Calculated properties

According to transition-state theory on HSE06-D3(BJ)//r²SCAN+rVV10, the reaction O-H* + GaMe3 → O-GaMe2* + CH4 (GaMe3 = trimethylgallium) at a full inhibitor layer of (dimethylamino)trimethylsilane (bound by SiMe3(NMe2) + H* → SiC3H9* + C2H7N; 2.5 per nm²), less one molecule per cell, on non-crystalline HfO2 with 6.7 surface OH groups per square nanometer (supercell area 1.19 nm², p_gas = 10 Pa) (remark: not checked against measurements; one patch of a glass that a learned potential made; with estimated vibrations) has an Arrhenius activation energy of the surface reaction starting from the adsorbed state at 250 °C of 0.38 eV, a log10 of the forward rate constant from the adsorbed state (s⁻¹) at 250 °C of 9.5, a log10 of the reverse rate constant in s⁻¹ at 250 °C of -7.0, a −kB d ln k_des/d(1/T) of the gaseous product at 250 °C of 0.20 eV, a log10(k_des/s⁻¹) of the gaseous product at 250 °C of 10.7 and a log10 γ (γ = reaction probability per collision) at 250 °C of -0.1.
At the optB88-vdW//r²SCAN+rVV10 level, tris(cyclopentadienyl)lanthanum adsorbed on a full inhibitor layer of butanethiol (bound by BuSH → C4H9S* + ½ H2; 5.6 per nm²) on bare (100) face of TiN (supercell area of 1.78 nm²) (remark: not checked against measurements; the reference layer relaxed to a lower form) shows an E_ads of the molecule (negative = bound) of -0.90 eV.
According to r²SCAN+rVV10, the reaction Hf(NMe2)4 → C8H23HfN4* + H* (by C-H scission; Hf(NMe2)4 = tetrakis(dimethylamido)hafnium) on bare Ru(10-10) (0.92 nm² cell) (remark: crowded by its periodic images; its electronic state is in doubt; r2SCAN+rVV10's magnetism here may be an artefact) has a dTS(C–H) of the bond cleaved in the reaction of 1.50 Å, a lower bound on ν_imag of the transition state of 875 cm^-1 and a ΔZPE‡ relative to the separated reactants of -0.05 eV.
According to r²SCAN+rVV10, the reaction RuO4 → RuO3* + O* on W(110)-(2×1)-O (0.5 ML, threefold hollow sites) (supercell area of 1.13 nm²) (remark: not checked against measurements; other bonds change too) has a reaction energy before product desorption, relative to the separated reactants of -7.46 eV.
According to transition-state theory on HSE06-D3(BJ)//r²SCAN+rVV10, the reaction Si-H* + Hf(MeCp)2Me(OMe) → Si-OMe* + HfH(MeCp)2Me (Hf(MeCp)2Me(OMe) = methoxo(methyl)bis(methylcyclopentadienyl)hafnium) on α-cristobalite SiO2(101) (Si-H coverage 4.9 nm⁻²) (supercell area 1.63 nm², p_gas = 10 Pa) (remark: r2SCAN+rVV10 missed its lab check on sticking probabilities; a lower path may exist) has an Arrhenius activation energy of the surface reaction starting from the adsorbed state at 250 °C of 1.15 eV, a log10 of the forward rate constant from the adsorbed state (s⁻¹) at 250 °C of -1.1, a log10 of the reverse rate constant in s⁻¹ at 250 °C of 1.7 and a log10 γ (γ = reaction probability per collision) at 250 °C of -12.8.
According to rev-vdW-DF2//r²SCAN+rVV10, the reaction Ru(EtCp)2 → C14H17Ru* + H* (by C-H scission; Ru(EtCp)2 = bis(ethylcyclopentadienyl)ruthenium) at a full inhibitor layer of butyl(dimethylamino)dimethylsilane (bound by SiMe2(nBu)(NMe2) → SiC8H20N* + ½ H2; 1.3 per nm²), less one molecule per cell, on clean Cu(111) surface (supercell area of 1.48 nm²) (remark: not checked against measurements; the inhibitors move aside, over an unknown barrier) has a reaction energy before product desorption, relative to the separated reactants of 0.31 eV.